Calculated properties

[r2SCAN] Li3GdSb2 (P-3m1): electron density of states mass = 0.65 m_e, effective density of conduction states at 300 K = 1.3e+19 per cm³, distance to the next conduction band of its spin = 0.01 eV, hole mass = 0.33 m_e, hole density of states mass = 0.58 m_e, effective density of valence states at 300 K = 1.1e+19 per cm³
[r2SCAN+rVV10] BiCuSe2 (Pnma): electron density of states mass = 1.3 m_e, effective density of conduction states at 300 K = 3.8e+19 per cm³, distance to the next conduction band = 0.00 eV, hole mass = 1.8 m_e, hole density of states mass = 2.8 m_e, effective density of valence states at 300 K = 1.2e+20 per cm³
[r2SCAN] europium bismuth tungsten oxide EuBiW2O9 (Pnma): electron density of states mass = 15 m_e, effective density of conduction states at 300 K = 1.5e+21 per cm³, distance to the next conduction band of its spin = 0.00 eV, distance to the conduction bottom of the other spin = 3.02 eV, hole mass = 4.7 m_e, hole density of states mass = 6.7 m_e
[r2SCAN] rubidium potassium aluminum fluoride RbK2AlF6 (P21/c): electron density of states mass = 0.55 m_e, effective density of conduction states at 300 K = 1e+19 per cm³, distance to the next conduction band = 1.90 eV, hole mass = 19 m_e, hole density of states mass = 18 m_e, effective density of valence states at 300 K = 1.9e+21 per cm³
[r2SCAN+rVV10] C32H40N2O4 (P1): electron density of states mass = 17 m_e, effective density of conduction states at 300 K = 1.8e+21 per cm³, distance to the next conduction band = 0.54 eV, hole mass = 30 m_e, hole density of states mass = 13 m_e, effective density of valence states at 300 K = 1.1e+21 per cm³
[r2SCAN] barium protactinium plutonium oxide Ba3PaPu2O9 (C2/m): electron density of states mass = 18 m_e, effective density of conduction states at 300 K = 2e+21 per cm³, distance to the next conduction band of its spin = 0.15 eV, hole density of states mass = 20 m_e, effective density of valence states at 300 K = 2.2e+21 per cm³, distance to the next valence band of its spin = 0.75 eV
[r2SCAN+rVV10] potassium gallium neptunium chloride K2GaNpCl6 (R3): electron density of states mass = 21 m_e, effective density of conduction states at 300 K = 2.5e+21 per cm³, distance to the next conduction band of its spin = 0.09 eV, distance to the conduction bottom of the other spin = 0.77 eV, hole mass = 21 m_e, hole density of states mass = 5.8 m_e
[r2SCAN] lithium gallium sulfide (LiGaS2) (Pna21): electron density of states mass = 0.43 m_e, effective density of conduction states at 300 K = 7e+18 per cm³, distance to the next conduction band = 0.38 eV, hole mass = 1.2 m_e, hole density of states mass = 1.4 m_e, effective density of valence states at 300 K = 4.2e+19 per cm³
[r2SCAN] CoSi3P3 (P21): electron density of states mass = 2.7 m_e, effective density of conduction states at 300 K = 1.1e+20 per cm³, distance to the next conduction band = 0.00 eV, hole mass = 1.4 m_e, hole density of states mass = 3.5 m_e, effective density of valence states at 300 K = 1.6e+20 per cm³
[r2SCAN+rVV10] C11H14O2S (P21): electron density of states mass = 1.8 m_e, effective density of conduction states at 300 K = 5.9e+19 per cm³, distance to the next conduction band = 0.32 eV, hole density of states mass = 16 m_e, effective density of valence states at 300 K = 1.7e+21 per cm³, distance to the next valence band = 0.00 eV
[r2SCAN+rVV10] C4H17N8O4PS2 (P-1): electron density of states mass = 6.3 m_e, effective density of conduction states at 300 K = 3.9e+20 per cm³, distance to the next conduction band = 0.11 eV, hole mass = 18 m_e, hole density of states mass = 9.9 m_e, effective density of valence states at 300 K = 7.8e+20 per cm³
[r2SCAN] Mg-Nb-Ir-Zn compound MgNbIrZn (F-43m): electron density of states mass = 1.0 m_e, effective density of conduction states at 300 K = 2.5e+19 per cm³, distance to the next conduction band = 0.17 eV, hole mass = 0.76 m_e, hole density of states mass = 3.1 m_e, effective density of valence states at 300 K = 1.4e+20 per cm³
[r2SCAN+rVV10] C18H16FNO2S2 (P-1): electron density of states mass = 13 m_e, effective density of conduction states at 300 K = 1.2e+21 per cm³, distance to the next conduction band = 0.02 eV, hole mass = 5.7 m_e, hole density of states mass = 5.7 m_e, effective density of valence states at 300 K = 3.4e+20 per cm³
[r2SCAN+rVV10] C14H20O3S (C2): electron density of states mass = 6.8 m_e, effective density of conduction states at 300 K = 4.4e+20 per cm³, distance to the next conduction band = 0.07 eV, hole mass = 16 m_e, hole density of states mass = 13 m_e, effective density of valence states at 300 K = 1.1e+21 per cm³
[r2SCAN+rVV10] K-Ba-Pb-Bi compound K2BaPbBi2 (Pmc21): electron density of states mass = 1.2 m_e, effective density of conduction states at 300 K = 3.1e+19 per cm³, distance to the next conduction band = 0.02 eV, hole mass = 0.45 m_e, hole density of states mass = 0.74 m_e, effective density of valence states at 300 K = 1.6e+19 per cm³
[r2SCAN+U] lithium calcium uranium fluoride LiCaUF8 (I-4): electron density of states mass = 25 m_e, effective density of conduction states at 300 K = 3.2e+21 per cm³, distance to the next conduction band of its spin = 0.05 eV, distance to the conduction bottom of the other spin = 0.67 eV, hole density of states mass = 25 m_e, effective density of valence states at 300 K = 3e+21 per cm³
[r2SCAN+rVV10] C9H12O5 (P-1): electron density of states mass = 10 m_e, effective density of conduction states at 300 K = 8.1e+20 per cm³, distance to the next conduction band = 0.11 eV, hole mass = 13 m_e, hole density of states mass = 8.9 m_e, effective density of valence states at 300 K = 6.6e+20 per cm³
[r2SCAN] VAgO2F2 (P21/m): electron density of states mass = 4.8 m_e, effective density of conduction states at 300 K = 2.6e+20 per cm³, distance to the next conduction band = 0.00 eV, hole mass = 7.3 m_e, hole density of states mass = 13 m_e, effective density of valence states at 300 K = 1.2e+21 per cm³
[r2SCAN] WYSrKO6 (F-43m): electron density of states mass = 3.9 m_e, effective density of conduction states at 300 K = 1.9e+20 per cm³, distance to the next conduction band = 0.00 eV, hole mass = 2.4 m_e, hole density of states mass = 7.8 m_e, effective density of valence states at 300 K = 5.4e+20 per cm³
[r2SCAN+U] FeZn2TeO6 (P1): electron density of states mass = 0.30 m_e, effective density of conduction states at 300 K = 4e+18 per cm³, distance to the next conduction band of its spin = 1.66 eV, hole mass = 23 m_e, hole density of states mass = 14 m_e, effective density of valence states at 300 K = 1.4e+21 per cm³
[r2SCAN+U] Be3Mn4Ge3O12S (P-43n): electron density of states mass = 0.42 m_e, effective density of conduction states at 300 K = 6.9e+18 per cm³, distance to the next conduction band of its spin = 1.59 eV, hole mass = 10 m_e, hole density of states mass = 14 m_e, effective density of valence states at 300 K = 1.3e+21 per cm³
[r2SCAN+rVV10] strontium cerium hafnium arsenide Sr2CeHfAs4 (P2/m): electron density of states mass = 0.92 m_e, effective density of conduction states at 300 K = 2.2e+19 per cm³, distance to the next conduction band = 0.00 eV, hole mass = 0.69 m_e, hole density of states mass = 0.86 m_e, effective density of valence states at 300 K = 2e+19 per cm³
[r2SCAN+rVV10] cesium rubidium silver chloride CsRbAgCl3 (P21/m): electron density of states mass = 0.78 m_e, effective density of conduction states at 300 K = 1.7e+19 per cm³, distance to the next conduction band = 1.58 eV, hole mass = 5.3 m_e, hole density of states mass = 9.1 m_e, effective density of valence states at 300 K = 6.9e+20 per cm³
[r2SCAN+U+rVV10] α-CoI2 (P-3m1): electron density of states mass = 18 m_e, effective density of conduction states at 300 K = 1.9e+21 per cm³, distance to the next conduction band of its spin = 0.19 eV, hole mass = 1.6 m_e, hole density of states mass = 6.8 m_e, effective density of valence states at 300 K = 4.5e+20 per cm³